At the HSE06 level, interstitial H near the interface of SiO2 on 4H-SiC(11-20) (6.8 Å into the 4H-SiC from interface 1, bonded to 1 C + 1 Si at charge +1, bonded to 4 Si at charge -1) (remark: one site in one model; a metastable level; its depth differs with its charge; this method missed its lab check; includes rebonding) shows an E$_{vert}$(0 → -1) − E$_V$ in 4H-SiC of 1.98 eV, a reorganisation energy released in charge state -1 after vertical charge transition from 0 of 0.74 eV, an E$_{vert}$(-1 → 0) − E$_V$ in 4H-SiC of 0.58 eV, a reorganisation energy released in charge state 0 after vertical charge transition from -1 of 0.65 eV and a mass-weighted structural difference between the equilibrium geometries in charge states 0 and -1 of 3.4 amu^½ Å.